Computed values

At the DFT-r2SCAN level, Cs2Ca2Si3O9 in Pc shows a Cs 5p orbital occupancy per atom of 5.9, a barycentre of the filled part of the Cs 5p band referenced to the valence band edge E_v of -6.57 eV, a Si 3p orbital occupancy per atom of 0.9, a barycentre of the filled part of the Si 3p band referenced to the valence band edge E_v of -3.84 eV, an O 2p orbital occupancy per atom of 5.2 and a barycentre of the filled part of the O 2p band referenced to the valence band edge E_v of -1.98 eV.

According to DFT-r2SCAN, Ag₄Au₃In₂ in P-1, no. 2 has an In 5p orbital occupancy per atom of 2.5 and a normalized first moment of the occupied In 5p projected density of states about E_F of -3.79 eV.

According to DFT-r2SCAN, Pd₇AuSb₂ in I4/mmm, no. 139 has a Pd 4d orbital occupancy per atom of 9.4, a normalized first moment of the occupied Pd 4d projected density of states about E_F of -2.87 eV, an Au 5d orbital occupancy per atom of 9.7, a normalized first moment of the occupied Au 5d projected density of states about E_F of -3.98 eV, a Sb 5s orbital occupancy per atom of 1.6 and a normalized first moment of the occupied Sb 5s projected density of states about E_F of -10.28 eV.

At the DFT-r2SCAN level, La2Zn6Si3 in P-62m shows a La 5d orbital occupancy per atom of 2.7, a normalized first moment of the occupied La 5d projected density of states about E_F of -3.02 eV, a La 4f orbital occupancy per atom of 0.2, a normalized first moment of the occupied La 4f projected density of states about E_F of -2.16 eV, a Zn 3d orbital occupancy per atom of 9.9 and a normalized first moment of the occupied Zn 3d projected density of states about E_F of -8.07 eV.

According to DFT-r2SCAN, LaRhGa₄ in Cmcm, no. 63 has a Ga 4s orbital occupancy per atom of 1.1, a normalized first moment of the occupied Ga 4s projected density of states about E_F of -6.22 eV, a Ga 4p orbital occupancy per atom of 1.9 and a normalized first moment of the occupied Ga 4p projected density of states about E_F of -3.17 eV.

According to r2SCAN+U, Ba₂Ta₃WO₁₂ in R-3m, no. 166 has a Ba 5p orbital occupancy per atom of 5.9, a barycentre of the filled part of the Ba 5p band referenced to the valence band edge E_v of -13.45 eV, a Ta 5d orbital occupancy per atom of 2.3, a barycentre of the filled part of the Ta 5d band referenced to the valence band edge E_v of -5.51 eV, a W 5d orbital occupancy per atom of 3.2 and a barycentre of the filled part of the W 5d band referenced to the valence band edge E_v of -5.14 eV.

At the r2SCAN+U level, BaFeCr₂O₈ in P-1, no. 2 shows an O 2p orbital occupancy per atom of 4.8 and a barycentre of the filled part of the O 2p band referenced to the valence band edge E_v of -4.08 eV.

According to DFT-r2SCAN, La₂Rh₄PtB₄ in Fmmm, no. 69 has a Pt 5d orbital occupancy per atom of 8.7, a normalized first moment of the occupied Pt 5d projected density of states about E_F of -4.68 eV, a B 2p orbital occupancy per atom of 2.4 and a normalized first moment of the occupied B 2p projected density of states about E_F of -4.33 eV.

According to DFT-r2SCAN, GdBi₂O₄Cl in P4/mmm, no. 123 has a Bi 6p orbital occupancy per atom of 1.4, a barycentre of the filled part of the Bi 6p band referenced to the valence band edge E_v of -3.34 eV, an O 2p orbital occupancy per atom of 5.0, a barycentre of the filled part of the O 2p band referenced to the valence band edge E_v of -2.21 eV, a Cl 3p orbital occupancy per atom of 5.6 and a barycentre of the filled part of the Cl 3p band referenced to the valence band edge E_v of -1.92 eV.

According to DFT-r2SCAN, Mn₂AuS₄ in Fd-3m, no. 227 has a Mn 3d orbital occupancy per atom of 5.2, a normalized first moment of the occupied Mn 3d projected density of states about E_F of -3.80 eV, an Au 5d orbital occupancy per atom of 9.5, a normalized first moment of the occupied Au 5d projected density of states about E_F of -4.13 eV, a S 3p orbital occupancy per atom of 4.7 and a normalized first moment of the occupied S 3p projected density of states about E_F of -3.98 eV.

According to r2SCAN+rVV10, C₅H₆IN₃O₂ in P2₁2₁2₁, no. 19 has a C 2p orbital occupancy per atom of 2.5, a barycentre of the filled part of the C 2p band referenced to the valence band edge E_v of -5.80 eV, a H 1s orbital occupancy per atom of 0.5, a barycentre of the filled part of the H 1s band referenced to the valence band edge E_v of -7.12 eV, an O 2p orbital occupancy per atom of 4.4 and a barycentre of the filled part of the O 2p band referenced to the valence band edge E_v of -4.08 eV.

According to DFT-r2SCAN, Y₂CuZn₅ in Cmcm, no. 63 has an Y 4d orbital occupancy per atom of 2.6, a normalized first moment of the occupied Y 4d projected density of states about E_F of -2.02 eV, a Cu 3d orbital occupancy per atom of 9.7, a normalized first moment of the occupied Cu 3d projected density of states about E_F of -3.06 eV, a Zn 3d orbital occupancy per atom of 10 and a normalized first moment of the occupied Zn 3d projected density of states about E_F of -7.42 eV.

At the r2SCAN+rVV10 level, RbErS2 in R-3m shows a Rb 4p orbital occupancy per atom of 6.0, a barycentre of the filled part of the Rb 4p band referenced to the valence band edge E_v of -10.21 eV, an Er 5d orbital occupancy per atom of 1.8, a S 3p orbital occupancy per atom of 4.9 and a barycentre of the filled part of the S 3p band referenced to the valence band edge E_v of -1.50 eV.

According to DFT-r2SCAN, V₄Co₂Ir₃ in C2/m, no. 12 has a V 3d orbital occupancy per atom of 3.9, a normalized first moment of the occupied V 3d projected density of states about E_F of -2.14 eV, a Co 3d orbital occupancy per atom of 7.8, a normalized first moment of the occupied Co 3d projected density of states about E_F of -2.07 eV, an Ir 5d orbital occupancy per atom of 7.9 and a normalized first moment of the occupied Ir 5d projected density of states about E_F of -3.73 eV.

According to DFT-r2SCAN, Ti₅Mo in P-1, no. 2 has a Ti 3d orbital occupancy per atom of 2.9, a normalized first moment of the occupied Ti 3d projected density of states about E_F of -1.25 eV, a Mo 4d orbital occupancy per atom of 5.5 and a normalized first moment of the occupied Mo 4d projected density of states about E_F of -1.83 eV.

At the r2SCAN+U level, SrCuAs2O7 in P21/c shows a Cu 3d orbital occupancy per atom of 9.2, a barycentre of the filled part of the Cu 3d band referenced to the valence band edge E_v of -2.92 eV, an As 4s orbital occupancy per atom of 0.5, a barycentre of the filled part of the As 4s band referenced to the valence band edge E_v of -8.59 eV, an As 4p orbital occupancy per atom of 1.2 and a barycentre of the filled part of the As 4p band referenced to the valence band edge E_v of -4.75 eV.

According to DFT-r2SCAN, Ba₃Pd₄Zn₂ in C2/m, no. 12 has a Ba 5p orbital occupancy per atom of 6.0, a normalized first moment of the occupied Ba 5p projected density of states about E_F of -13.84 eV, a Pd 4d orbital occupancy per atom of 9.7, a normalized first moment of the occupied Pd 4d projected density of states about E_F of -2.67 eV, a Zn 3d orbital occupancy per atom of 10 and a normalized first moment of the occupied Zn 3d projected density of states about E_F of -7.23 eV.

At the DFT-r2SCAN level, CoRh₂Pd in R3m, no. 160 shows a Co 3d orbital occupancy per atom of 7.6, a normalized first moment of the occupied Co 3d projected density of states about E_F of -2.87 eV, a Rh 4d orbital occupancy per atom of 8.2, a normalized first moment of the occupied Rh 4d projected density of states about E_F of -2.81 eV, a Pd 4d orbital occupancy per atom of 9.3 and a normalized first moment of the occupied Pd 4d projected density of states about E_F of -2.92 eV.

According to DFT-r2SCAN, CaCu₈P₄ in I4/m, no. 87 has a Cu 3d orbital occupancy per atom of 9.7, a normalized first moment of the occupied Cu 3d projected density of states about E_F of -3.42 eV, a P 3p orbital occupancy per atom of 4.3 and a normalized first moment of the occupied P 3p projected density of states about E_F of -4.11 eV.

According to DFT-r2SCAN, La₃RhGa in C2/m, no. 12 has a Ga 4s orbital occupancy per atom of 1.2, a normalized first moment of the occupied Ga 4s projected density of states about E_F of -5.72 eV, a Ga 4p orbital occupancy per atom of 2.1 and a normalized first moment of the occupied Ga 4p projected density of states about E_F of -1.16 eV.

At the DFT-r2SCAN level, Ag₄Au₃Zn in C2/m, no. 12 shows an Ag 4d orbital occupancy per atom of 9.9, a normalized first moment of the occupied Ag 4d projected density of states about E_F of -4.86 eV, an Au 5d orbital occupancy per atom of 9.8, a normalized first moment of the occupied Au 5d projected density of states about E_F of -4.45 eV, a Zn 3d orbital occupancy per atom of 10 and a normalized first moment of the occupied Zn 3d projected density of states about E_F of -7.74 eV.

According to DFT-r2SCAN, VCoNiAl in F-43m, no. 216 has a V 3d orbital occupancy per atom of 4.0, a normalized first moment of the occupied V 3d projected density of states about E_F of -2.25 eV, a Co 3d orbital occupancy per atom of 7.9, a normalized first moment of the occupied Co 3d projected density of states about E_F of -2.64 eV, a Ni 3d orbital occupancy per atom of 8.8 and a normalized first moment of the occupied Ni 3d projected density of states about E_F of -3.07 eV.

At the DFT-r2SCAN level, CoRh₁₄Pt in Amm2, no. 38 shows a Co 3d orbital occupancy per atom of 7.5, a normalized first moment of the occupied Co 3d projected density of states about E_F of -2.90 eV, a Rh 4d orbital occupancy per atom of 8.1, a normalized first moment of the occupied Rh 4d projected density of states about E_F of -3.12 eV, a Pt 5d orbital occupancy per atom of 8.8 and a normalized first moment of the occupied Pt 5d projected density of states about E_F of -4.09 eV.

At the DFT-r2SCAN level, ZrWMoO₈ in R3, no. 146 shows an O 2p orbital occupancy per atom of 4.8 and a barycentre of the filled part of the O 2p band referenced to the valence band edge E_v of -2.14 eV.

At the DFT-r2SCAN level, PdF2 in P3121 shows a Pd 4d orbital occupancy per atom of 8.4, a barycentre of the filled part of the Pd 4d band referenced to the valence band edge E_v of -1.40 eV, a F 2p orbital occupancy per atom of 5.5 and a barycentre of the filled part of the F 2p band referenced to the valence band edge E_v of -4.87 eV.

According to DFT-r2SCAN, Cr₂Ru₅ in C2/c, no. 15 has a Cr 3d orbital occupancy per atom of 4.9, a normalized first moment of the occupied Cr 3d projected density of states about E_F of -2.06 eV, a Ru 4d orbital occupancy per atom of 7.2 and a normalized first moment of the occupied Ru 4d projected density of states about E_F of -2.99 eV.

At the DFT-r2SCAN level, Sr(N₃)F in P2₁/m, no. 11 shows a N 2p orbital occupancy per atom of 3.3, a barycentre of the filled part of the N 2p band referenced to the valence band edge E_v of -4.12 eV, a F 2p orbital occupancy per atom of 5.8 and a barycentre of the filled part of the F 2p band referenced to the valence band edge E_v of -2.82 eV.

At the DFT-r2SCAN level, Li2Nb2OsIrGa2 in P-4m2 shows a Nb 4d orbital occupancy per atom of 4.3, a normalized first moment of the occupied Nb 4d projected density of states about E_F of -2.11 eV, an Os 5d orbital occupancy per atom of 7.0, a normalized first moment of the occupied Os 5d projected density of states about E_F of -2.39 eV, an Ir 5d orbital occupancy per atom of 7.9 and a normalized first moment of the occupied Ir 5d projected density of states about E_F of -2.97 eV.

At the r2SCAN+rVV10 level, Ba₂SrGa₂As₄ in C2/m, no. 12 shows a Ba 5p orbital occupancy per atom of 6.0, a barycentre of the filled part of the Ba 5p band referenced to the valence band edge E_v of -13.75 eV, a Ga 4s orbital occupancy per atom of 1.1, a barycentre of the filled part of the Ga 4s band referenced to the valence band edge E_v of -7.07 eV, a Ga 4p orbital occupancy per atom of 1.9 and an As 4s orbital occupancy per atom of 1.7.

According to DFT-r2SCAN, La₃Pd₇Ge₄ in C2/m, no. 12 has a Ge 4s orbital occupancy per atom of 1.4, a normalized first moment of the occupied Ge 4s projected density of states about E_F of -8.89 eV, a Ge 4p orbital occupancy per atom of 2.8 and a normalized first moment of the occupied Ge 4p projected density of states about E_F of -3.05 eV.

According to DFT-r2SCAN, CoNiRhPt in I-4m2, no. 119 has a Pt 5d orbital occupancy per atom of 9.0 and a normalized first moment of the occupied Pt 5d projected density of states about E_F of -3.87 eV.

At the r2SCAN+U level, NiFe₂(PO₄)₂ in P2₁, no. 4 shows an O 2p orbital occupancy per atom of 5.1 and a barycentre of the filled part of the O 2p band referenced to the valence band edge E_v of -4.76 eV.